## Si-I, S–N defect pair (S_Si–N_Si), in its lowest form at each charge
HSE06 results
remark: a charge isn't stable at this strain
formation energy relative to the unstrained crystal at -2% biaxial strain in the (001) plane, most stable orientation, defect charge 0: -432 meV
formation energy relative to the unstrained crystal at +2% biaxial strain in the (001) plane, most stable orientation, defect charge 0: 247 meV

## cubic Sc2O3 [Ia-3], Mg on Sc's site next to N on O's site, in its lowest form at each charge
HSE06 results
remark: the supercell may bias an open shell's anisotropy; it may have changed its form; not checked against measurements
formation energy shift for q = +1 at EF = EV under -2% in-plane biaxial strain on (001), energetically preferred orientation: -137 meV

## zincblende AlAs [F4̄3m], vacancy–Te defect pair (V_Al–Te_As), in its lowest form at each charge
HSE06 results
remark: the spin is unsure; it may have changed its form; not checked against measurements
formation energy relative to the unstrained crystal at -2% biaxial strain in the (001) plane, most stable orientation, defect charge 0: -93 meV